First-principles data

* layered hexagonal AlN (P63/mmc), started as P63/mmc: PBE (remark: doubtful: it includes the strain energy of another functional's geometry) relative energy vs. the sphalerite-type polymorph 92.99 meV per atom
* Li2MnF6 (P-31c), spins ferromagnetic: PBE theoretical band gap 2.45 eV
* B4N3P (P-43m, cubic): PET-OMat-S (machine-learned potential) atomic volume 7.4 Å^3/atom
* AgW3 (P2/m, monoclinic), (010) plane strained biaxially by +2%: PBE theoretical band gap 0.00 eV